Simulation summary

| compound | symmetry | theory | remark | ΔH_mix relative to Al2NAs (P3m1) and In2NAs (P3m1) [meV/atom] |
|---|---|---|---|---|
| AlInNAs | P3m1, #156 | LAK | doubtful: it includes the strain energy of another functional's geometry | -122.0 |